DFT results

Hf2ZrO6(010) (space group Pbcn, no. 60), against: GaN by HSE06, as a correction to r²SCAN (remark: about 0.9 eV less on a face of like energy) => ionisation energy calculated with HSE06 8.33 eV, depth of the HSE06 conduction band minimum below the vacuum level 2.11 eV
Ti2CuAu (space group P4/nmm, no. 129) by r2SCAN => calculated electronic band gap 0.00 eV
InGa3Sb17 (space group P3m1, no. 156) by r²SCAN+rVV10 => weighted surface energy of the Wulff shape 0.45 J/m^2, surface area fraction of the dominant form on the equilibrium crystal shape 33 %, flatness of the Wulff polyhedron 1.34, equilibrium crystal shape (ECS) elongation 1, sphericity of the equilibrium crystal shape 0.91, E_form (5 nm NP) 0.092 eV per atom
Cu2HgSiTe2S2 (space group C2, no. 5) by the study of doping limits (r²SCAN, against HSE06's band edges) => E_C − E_F at the n-type doping limit 0.65 eV, E_pin(p-type) − E_VBM -0.27 eV, lower of the n-type and p-type doping limits -0.27 eV